formula  system  method  mean bond length from La to the ligand's sulfuryl O [Å]  mean bond length from La to water [Å]  number of hydrogen bonds donated to the outer waters  number of hydrogen bonds accepted from the outer waters
[La(SO4)2(H2O)7]- in aqueous media  capped square antiprismatic, singlet, ligand bound by 2 sulfuryl O; ligand, in any protonation state: sulfate  B3LYP-D4/C-PCM with 12 explicit outer waters  2.590  2.689  9  12